Simulation summary

## α-Al$_{2}$O$_{3}$ in R$\bar{3}$c, gallium-on-aluminum substitution adjacent to a carbon-on-aluminum substitution, charge +3, C1 symmetry, local vibrational mode: the 2nd highest of 3
PBEsol at r2SCAN's lattice results
remark: its lab check passed, but had no case like this
harmonic wavenumber: 1373 1/cm

## monoclinic ZrO$_{2}$ in P2$_{1}$/c, zirconium vacancy adjacent to a silicon-on-zirconium substitution, charge -4, C1 symmetry, local vibrational mode: the highest of 3, mainly a stretch of O-Si
r²SCAN results
remark: its lab check passed, but had no case like this
harmonic wavenumber: 1078 1/cm
harmonic wavenumber for ²⁸Si → ³⁰Si isotopic substitution at the Si atom of the defect: 1065 1/cm
¹⁸O-labelled mode wavenumber in the harmonic approximation (label replacing one ¹⁶O at 1.58 Å from the Si of the defect): 1056 1/cm

## GaN(10$\bar{1}$0) passivated with one NH$_{2}$ group on every outermost Ga and one H atom on every outermost N, band of the scissor of NH2 bonded to Ga (2 modes per cell) at the reacting site after the step N-H* + HfCl4 → N-HfCl3* + HCl, computational cell 1.0 nm² in area
r2SCAN+rVV10 results
remark: the product may have lower forms
intensity-weighted centroid of the harmonic frequencies: 1594 1/cm
harmonic frequency with H replaced by D: 1169 1/cm

## Q³ α-cristobalite SiO$_{2}$(101) surface (4.9 SiOH nm⁻²), gain peak (mostly the antisymmetric deformation of CH3 bonded to Hf) in the infrared difference spectrum (after less before, reacting groups only, field normal to the surface, 20 cm-1 line width) of the step O-H* + Hf(MeCp)2Me(OMe) → O-Hf(MeCp)Me(OMe)* + MeCpH, computational cell 1.6 nm² in area
r2SCAN+rVV10 results
remark: such values missed their lab check in r2SCAN+rVV10; the product may have lower forms
harmonic wavenumber: 1418 1/cm

## bare TiN(100), band of the antisymmetric C-H stretch of CH3 bonded to Si (4 modes per cell) at the reacting site after the step SiMe3Cl → SiMe3* + Cl*, computational cell 1.2 nm² in area
GGA-PBEsol results
remark: such values missed their lab check in r2SCAN+rVV10; the product may have lower forms
intensity-weighted centroid of the harmonic frequencies: 3014 1/cm

## adsorbate-free Ir(111), band of the antisymmetric deformation of GeH3 bonded to Ir (2 modes per cell) at the reacting site after the step GeH4 → GeH3* + H*, computational cell 1.0 nm² in area
r2SCAN+rVV10 results
remark: such values missed their lab check in r2SCAN+rVV10; the product may have lower forms
intensity-weighted centroid of the harmonic frequencies: 859 1/cm
harmonic frequency with H replaced by D: 611 1/cm

## bare W(110), band of the C-C stretch of C bonded to three C and Ru (mixed with the antisymmetric deformation of CH3 bonded to C; one mode per cell) at the reacting site after the step Ru(dmbd)(CO)3 → Ru(dmbd)(CO)2* + CO* (dmbd = 2,3-dimethylbutadiene), 1.1 nm² cell
rev-vdW-DF2 results
remark: such values missed their lab check in r2SCAN+rVV10; the product may have lower forms
harmonic wavenumber: 1386 1/cm

## β-Si$_{3}$N$_{4}$(10$\bar{1}$0) with 4.5 NH$_{2}$/nm² and 4.5 NH/nm², band of the antisymmetric N-H stretch of hydrogen-bonded NH2 bonded to Si (4 modes per cell) at the reacting site before the step N-H* + Hf(NMe2)4 → N-Hf(NMe2)3* + HNMe2, computational cell 1.3 nm² in area
rev-vdW-DF2 results
remark: such values missed their lab check in r2SCAN+rVV10
intensity-weighted centroid of the harmonic frequencies: 3419 1/cm